We ran r2SCAN meta-GGA on an O atom (bonded to 1 In, 1 Ga and 1 Zn; 2.79 Å from the defect) at interstitial H (charge +1; as a hydroxyl; nearest metals Zn at 2.4 Å, In at 2.6 Å, Ga at 2.6 Å, In at 2.8 Å and In at 2.9 Å) in amorphous InGaZnO₄ cooled from the melt at 270 K/ps (remark: such values missed their lab check; a learned potential made the glass) and found that its quadrupole coupling C_Q of ¹⁷O is 5.39 MHz and its field-gradient asymmetry η is 0.84.
We ran r2SCAN ΔSCF on r2SCAN+rVV10 geometries on a C atom (in a molecule with no bond to the surface; bonded to 3 H and C) of intact adsorbed EtSH on a-SiO₂ (4.1 OH/nm²) (adsorbed at a surface density of 0.69 × 10¹⁴ per cm²) (remark: its lab check passed, but had no case like this; one small patch, and a learned potential made the glass; the surface is metastable, as it has a lower form) and found that its core-level C 1s binding energy (from the vacuum level of the adsorbate-free surface, calibrated to one measured line) is 290.09 eV.